DFT results

| Compound | Functional | Remark | Result |
|---|---|---|---|
| amorphous Al0.69Hf0.31OxNy (N/(N+O) = 0.2) | r²SCAN with HSE06's shift | a learned potential made the glass | theoretical E_Tauc 4.457 eV; refractive index n at λ = 633 nm 1.955 |
| amorphous Zn0.74Sn0.26O1.26 | r²SCAN+rVV10 | a learned potential made the glass | average Born effective charge of O -2.07 e; average Born effective charge of Sn 3.92 e; average Born effective charge of Zn 2.16 e |
| amorphous La2O3-Ta2O5-SiO2-HfO2 (32.1 mol% SiO2, 19.1 mol% Ta2O5 and 15.3 mol% HfO2, balance La2O3) | r²SCAN+rVV10 | a learned potential made the glass | average Born effective charge of Hf 4.70 e; average Born effective charge of La 4.21 e; average Born effective charge of O -2.28 e; average Born effective charge of Si 3.28 e; average Born effective charge of Ta 5.29 e |
| amorphous Al2O3-BaO (49.6 mol% BaO, balance Al2O3) | r²SCAN+rVV10 | a learned potential made the glass; this method failed its lab check; its conductivities tend to be low | 600 K thermal conductivity by the Allen-Feldman (AF) method 0.812 W m-1 K-1 |
| amorphous SiO2-Na2O-TiO2 (20.1 mol% TiO2 and 18.3 mol% Na2O, balance SiO2) | r²SCAN with HSE06's shift | a learned potential made the glass | theoretical E_Tauc 4.597 eV; refractive index n at λ = 633 nm 1.597 |
| amorphous As36Ga28Se36 | r²SCAN+rVV10 | a learned potential made the glass; this method failed its lab check; its conductivities tend to be low | 600 K thermal conductivity by the Allen-Feldman (AF) method 0.221 W m-1 K-1 |
| amorphous Ge14Sb11Te75 | r²SCAN with HSE06's shift | a learned potential made the glass | refractive index n at λ = 1550 nm 4.811 |
| amorphous C0.56Si0.26H0.18 (2.434 g/cm3) | r²SCAN+rVV10 | a learned potential made the glass | Young's modulus of elasticity 204.990 GPa; average bond distance 1.787 angstrom; energy of formation from the elements 0.313 eV/atom; pressure 1.255 GPa |
| amorphous Si0.93Ca0.07O1.93 | DFT (r2SCAN) | a learned potential made the glass | static dielectric constant ε_0 4.593 |
| amorphous Sb17Se78Sn5 | r²SCAN+rVV10 | a learned potential made the glass | harmonic specific heat at 100 K 0.212 kJ/(kg K); harmonic specific heat at 150 K 0.245 kJ/(kg K); harmonic specific heat at 200 K 0.260 kJ/(kg K); harmonic specific heat at 250 K 0.267 kJ/(kg K); harmonic specific heat at 300 K 0.272 kJ/(kg K); harmonic specific heat at 400 K 0.276 kJ/(kg K) |
| amorphous Ga23Ge10Se54S13 | r²SCAN+rVV10 | a learned potential made the glass | harmonic specific heat at 500 K 0.347 kJ/(kg K); harmonic specific heat at 600 K 0.349 kJ/(kg K) |
| amorphous Ge15S21Sb17Te47 | r²SCAN+rVV10 | a learned potential made the glass | high-frequency dielectric constant 12.7; static dielectric constant ε_0 30.5 |